Computed values

Task: estimate the HSE06 on r2SCAN+rVV10 geometries result for Pmn21-HfO₂ (polar orthorhombic) as a freestanding (100) slab 8 cation layers thick (indexed with a = 3.4 Å, b = 5.1 Å, c = 3.8 Å, no adsorbates) (remark: this method missed its lab check; the k-mesh can miss a band edge).
Answer: bulk-referenced ionization potential (average of the two surfaces) 6.41 eV

Q: What does r2SCAN+rVV10 give for a slab model of the orthorhombic Pca21 Hf₀.₅Zr₀.₅O₂ (101) surface (free-standing, 8 cation layers) (polar axis c, Hf and Zr in alternate planes, at -1.5% biaxial strain, bare, faces named by its polarization as cut) (remark: not checked against measurements; the film left that phase as it relaxed, and what it became depends on the search; the k-mesh can miss a band edge)?
A: The ionization potential of the positively poled surface is 6.63 eV, the IP on the negative side of the polarization is 6.43 eV, the electron affinity χ of the positively poled surface is 2.73 eV, the electron affinity of the negative polar surface is 2.53 eV and the theoretical band gap Eg (counting any surface states) is 3.9 eV.

Q: What does one-shot HSE06 on r2SCAN+rVV10 orbitals and geometries give for an M-phase (P21/c) ZrO₂ (1̄01) film with 8 layers of metal ions and vacuum on both sides (surface substitution 3 O → 2 N, coverage 1 per 35 Å² on each side) (remark: not checked against measurements; the k-mesh can miss a band edge)?
A: The VBM depth below the mean vacuum level of the two faces is 6.96 eV, the χ (mean of both faces) is 2.14 eV and the theoretical band gap Eg (counting any surface states) is 4.8 eV.